1. Pb4TeS3 in Pm-3m: GGA-PBEsol (remark: doubtful: the cell and its end members may not have kept one structure) energy of mixing from PbTe and PbS in the Fm-3m structure 72.56 meV/atom